Calculated properties

crystal	case	method	dipole at 1.6 Å internuclear separation [D]	dipole at 1.8 Å internuclear separation [D]	dipole at 2 Å internuclear separation [D]
an isolated pair of neutral B and Lu atoms	lowest electronic state found, positive if the Lu end is positive	scalar-relativistic r2SCAN	6.37	3.74	3.04